InAlSb2 in P-4m2, Sn on In's site by r²SCAN+rVV10 with HSE06 band edges (remark: further charges may be stable) => unpaired-electron count n$_{unp}$ at a net charge of +1 0.00, unpaired-electron count n$_{unp}$ at a net charge of 0 1